Simulation summary

Calculations on F at a vacancy of Ru near Ru on Al's site in Ru2Al3 (space group I4/mmm) (replacing one 2a Al atom) with GGA-PBEsol (remark: not checked against measurements) yield a formation energy relative to that of off-center F on Al's site, at the 2a Al site of -1.91 eV.